Computed values

| crystal | space group | case | experimental value | theory | remark | result |
|---|---|---|---|---|---|---|
| Mg36RuIr17 | P4/mmm | - | - | DFT (r2SCAN) | - | shear elastic modulus 54 GPa; Young's modulus 134 GPa |
| BaW2O6 (11-1) | C2/m, No. 12 | - | - | DFT (r2SCAN) | - | ionisation energy 4.87 eV |
| SrNi4O8 (01-18) | R-3m, No. 166 | - | - | r²SCAN+U | - | E_surf 0.89 J m-2 |
| Hg5Cd2 | C2/m | - | - | r²SCAN+rVV10 | - | E_form 0.00 eV per atom |
| Ni15Ti4O24 | P-3m1, No. 164 | - | - | r²SCAN+U | - | E_form -1.79 eV per atom |
| La15ScGa16O48 | R32 | - | - | hybrid DFT (HSE06) | - | volume 11.7 Å³/atom |
| Al2GeTe | I-42d, No. 122 | Co on the Al site (Co(Al)) | - | r²SCAN, against HSE06's band edges | - | acceptor ionization energy 0.68 eV; deepest defect level measured from the nearest band edge 0.68 eV |
| ZrPd2Cu | Pmmn, No. 59 | - | - | DFT (r2SCAN) | - | volume 15.5 Å³/atom |
| Fe7Ga(PO4)8 | P1 | - | - | r²SCAN+U | the magnetic order is undecided | maximum magnetic moment on an individual atom 3.86 μ_B; magnetization 0.08 T; magnetic energy difference ΔE = E_other − E_FM (lowest-energy other order) -14 meV per magnetic atom |
| Sc2TeS2 (011) | Immm, No. 71 | - | - | r²SCAN+rVV10 | - | electron affinity (semilocal DFT) 4.55 eV; ionisation potential from a semi-local functional 5.61 eV |
| KPd5Sb3 | Cmcm | neutral Sb vacancy | - | DFT (r2SCAN) | - | change in total cell magnetization due to one vacancy 0.00 μ_B |
| LaBi3Te6 | P21/m | - | - | G₀W₀@r²SCAN (with r²SCAN's spin-orbit coupling added) | - | computed direct QP gap (G₀W₀+SOC) 0.56 eV; computed G0W0+SOC direct–fundamental gap difference 0.13 eV |
| Hf(CN2)2 | Pbcn, No. 60 | - | - | hybrid DFT (HSE06) | - | computed E_gap 3.86 eV |
| PbNb2O6 | C2/m, No. 12 | - | - | hybrid DFT (HSE06) | - | computed E_gap 3.71 eV |
| BaCuTeF | P4/nmm, No. 129 | - | band gap = 2.3 eV (298 K, bulk sample) | DFT (r2SCAN) | - | computed E_gap 1.22 eV |
| GaRhF6 | R-3, No. 148 | temperature: 300 | - | Boltzmann equation in PET-OMAD, on a structure that the potential relaxed and DFT didn't | - | coherence (tunnelling) conductivity normalised to total κ_L at 300 K (BTE, MLIP force constants) 3.00 %; 4ph share of the total scattering rate of heat-carrying phonons at 300 K (phonon BTE with an ML potential) 8.0 %; κ-weighted median phonon MFP (MLIP, BTE, 300 K) 40.6 nm; BTE-calculated a-axis lattice thermal conductivity κ_L at T = 300 K using a machine learning potential (MLP) 12.24 W/(m·K); κ_lat along the b axis at 300 K from the phonon Boltzmann equation with a machine-learned potential 12.24 W/(m·K); c-axis κ_lat at 300 K from Boltzmann transport with a machine-learned force field 17.31 W/(m·K) |